First-principles data

formula  case  functional  remark  result
amorphous Si3N4 with 4.3 NH2 and 4.3 NH per nm², carrying the product of N-H* + MoO2Br2 → N-MoO2Br* + HBr  reaction MoO2Br* + H2 → MoHO2* + HBr, 1.16 nm² cell  r²SCAN+rVV10  its edge-sharing tetrahedra may be unusually reactive; one patch of a glass that a learned potential made; the precursor's own reaction is doubtful; the slab has a lower form  length of the new Mo-H bond in the product 1.73 Å
unsupported 6-cation-layer (010) slab cleaved from ferroelectric o-ZrO2 (Pca21)  polar axis: c, biaxial strain: +1.5%, adsorbates: none  HSE06 on r²SCAN+rVV10 geometries  this method missed its lab check; it may have no barrier to the lower form; only metastable; the k-mesh can miss a band edge  ionization energy from the bulk VBM averaged over both surfaces 8.52 eV
amorphous HfO2 surface bearing 6.7 OH groups per nm²  reaction O-H* + Hf(MeCp)2Me(OMe) → O-Hf(MeCp)2Me* + MeOH (Hf(MeCp)2Me(OMe) = methoxo(methyl)bis(methylcyclopentadienyl)hafnium) at a full inhibitor layer of acetylacetone (enol) (bound by Hacac + OH* → C5H7O2* + H2O; 3.3 per nm²), less one molecule per cell,, supercell area of 1.19 nm²  ωB97M-V//r²SCAN+rVV10  not checked against measurements; a spectator ligand has slipped on or left its metal; a surface atom is drawn up, over an unknown barrier; one patch of a glass that a learned potential made  adsorbed-product state energy with respect to the isolated reactants 0.94 eV
amorphous In-Ga-Zn oxide (In:Ga:Zn = 1:2:1)  O atom (bonded to 1 In, 1 Ga and 1 Zn; 2.84 Å from the defect) at an O vacancy holding two H (charge +2; as one H on metal and a hydroxyl; the missing O was bonded to 1 In, 2 Ga and 1 Zn; nearest metals Ga at 1.7 Å, Ga at 2.2 Å, In at 2.4 Å, Zn at 2.5 Å and Zn at 3.6 Å)  DFT-r2SCAN  such values missed their lab check; a learned potential made the glass  ¹⁷O quadrupole coupling constant (C_Q) 4.95 MHz; quadrupolar asymmetry parameter η_Q 0.44